Computed values

[DFT (r2SCAN)] Ag at the Σ19 (331)[1-10] symmetric tilt grain boundary in fcc Cu, substituting for Cu 0.9 Å from the boundary plane, one solute atom per 1.11 nm² (remark: this method missed its lab check): solute segregation energy, referenced to a substitutional site in bulk Cu (negative values favour segregation) = -0.06 eV